{"formula": "wurtzite GaN", "sg": "P6_3mc", "case": "Ca_{Ga}-Mn_{Ga} pair, charge -1, spin 2, about Cs symmetry, nucleus: Ga with 4 N at 1.90 to 1.96 Å, 3.29 Å from the atom with the most spin, mean of 2 alike", "xc": "PBEsol on HSE06 geometries", "remark": "the isotropic part lacks core polarization", "⁶⁹Ga isotropic hyperfine coupling [MHz]": 15.7, "⁶⁹Ga anisotropic hyperfine parameter b (A∥ = a + 2b) [MHz]": 0.80}